DFT results

Formula	Functional	Remark	Au height above the top atomic layer in charge state 0 [Å]	Bader charge of the Au atom in charge state 0 [e]	net spin magnetic moment (q = -1) [Bohr magnetons]	d_NN(Au–Sb), q = -1 [Å]	Bader charge of the Au atom in charge state -1 [e]
isolated Au adatom on free-standing single-layer antimonene (β phase)	HSE06 hybrid DFT	such sites, shapes and spins missed their lab check	0.26	-0.52	0.0	2.62	-0.54